Computed values

## α-cristobalite SiO2(101) with 4.9 single Si-OH groups per nm², reaction O-Mn(EtCp)* + N2H4 → O-Mn(NHNH2)* + EtCpH (co-reactant's ligand exchange; following O-H* + Mn(EtCp)2 → O-Mn(EtCp)* + EtCpH; the grafted Mn is bonded to one O and one OH of the surface), in-plane supercell area 1.63 nm²
r2SCAN+rVV10 results
TS distance between the H and C atoms that become bonded: 1.26 Å
TS distance between the Mn and N atoms that become bonded: 2.06 Å
TS bond length of the N–H bond that is cleaved: 1.56 Å
length of the shortest of 5 scissile Mn–C bonds in the TS geometry: 2.35 Å
TS bond length r(Mn–C), longest of 5 bonds broken in the reaction: 3.06 Å
lower bound on the size of the imaginary frequency along the reaction coordinate at the TS: 531 cm⁻¹

## Si(100)-2×1 surface with one OH and one H per dimer and all OH groups aligned on one side of the row, reaction O-H* + AlMe2(OiPr) → O-AlMe(OiPr)* + CH4 (first ligand exchange), A_cell = 1.18 nm²
r2SCAN+rVV10 results
saddle-point distance R(H···C) of the bond formed in the reaction: 1.51 Å
saddle-point distance R(Al···O) of the bond formed in the reaction: 1.84 Å
TS bond length of the scissile O-H bond: 1.17 Å
TS bond length of the scissile Al-C bond: 2.09 Å
lower limit for the imaginary reaction-coordinate frequency of the activated complex: 1149 cm⁻¹

## otherwise clean GaN(10-10) with one Mg atom in the nearest like top site that isn't bonded to the site, reaction NH3(g) + CH3* → NH2* + CH4(g) (exchange with a surface group; the molecule's H atom bonds to the surface group's C atom, and the rest of the molecule stays on the surface) at a surface Ga atom, neighbouring N capped by H, 1.32 nm² simulation cell
r2SCAN+rVV10 results
TS distance between the H and C atoms that become bonded: 1.29 Å
TS bond length of the N–H bond that is cleaved: 1.54 Å
TS bond length of the Ga–C bond that is cleaved: 2.24 Å
lower bound on the size of the imaginary frequency along the reaction coordinate at the TS: 918 cm⁻¹

## amorphous Si3N4 with 4.3 NH2 and 4.3 NH per nm², reaction N-H* + InMe3 → N-InMe2* + CH4 (first ligand exchange), A_cell = 1.16 nm²
r2SCAN+rVV10 results
remark: one patch of a glass that a learned potential made
saddle-point distance R(H···C) of the bond formed in the reaction: 1.52 Å
saddle-point distance R(In···N) of the bond formed in the reaction: 2.28 Å
TS bond length of the scissile N-H bond: 1.24 Å
TS bond length of the scissile In-C bond: 2.57 Å
lower limit for the imaginary reaction-coordinate frequency of the activated complex: 1257 cm⁻¹